First-principles data

1. TaSi2 (P6_222, #180), sulfur trapped by the silicon vacancy: PBEsol on rescaled r²SCAN geometries (remark: not checked against measurements) common logarithm of the vacancy content per matrix atom that puts half of the S in S–vacancy complexes at 100 °C -85.7, common logarithm of the vacancy content per matrix atom that puts half of the S in S–vacancy complexes at 400 °C -47.5, common logarithm of the vacancy content per matrix atom that puts half of the S in S–vacancy complexes at 800 °C -29.7
2. WC (P-6m2, #187), sulfur trapped by the carbon vacancy: PBEsol on rescaled r²SCAN geometries (remark: not checked against measurements) common logarithm of the vacancy content per matrix atom that puts half of the S in S–vacancy complexes at 100 °C -102.3, common logarithm of the vacancy content per matrix atom that puts half of the S in S–vacancy complexes at 400 °C -56.5, common logarithm of the vacancy content per matrix atom that puts half of the S in S–vacancy complexes at 800 °C -35.2
3. Ti2N (P4_2/mnm, #136), sulfur trapped by the nitrogen vacancy: r²SCAN+rVV10 on rescaled r²SCAN geometries (remark: not checked against measurements; the lowest interstitial has a host atom off its site, which may take a high barrier to reach; in the undisturbed crystal it would dissolve less, bind to vacancies more strongly and perhaps move faster) common logarithm of the vacancy content per matrix atom that puts half of the S in S–vacancy complexes at 100 °C -25.7, common logarithm of the vacancy content per matrix atom that puts half of the S in S–vacancy complexes at 400 °C -14.0, common logarithm of the vacancy content per matrix atom that puts half of the S in S–vacancy complexes at 800 °C -8.6
4. TaC (Fm-3m, #225), sulfur trapped by the carbon vacancy: PBEsol on rescaled r²SCAN geometries (remark: not checked against measurements; the small cell strains the interstitial, raising its energy) common logarithm of the vacancy content per matrix atom that puts half of the S in S–vacancy complexes at 100 °C -78.1, common logarithm of the vacancy content per matrix atom that puts half of the S in S–vacancy complexes at 400 °C -43.0, common logarithm of the vacancy content per matrix atom that puts half of the S in S–vacancy complexes at 800 °C -26.7
5. Mo3Si (Pm-3n, #223), sulfur trapped by the silicon vacancy: r²SCAN+rVV10 on rescaled r²SCAN geometries (remark: not checked against measurements) common logarithm of the vacancy content per matrix atom that puts half of the S in S–vacancy complexes at 100 °C -95.7, common logarithm of the vacancy content per matrix atom that puts half of the S in S–vacancy complexes at 400 °C -53.1, common logarithm of the vacancy content per matrix atom that puts half of the S in S–vacancy complexes at 800 °C -33.3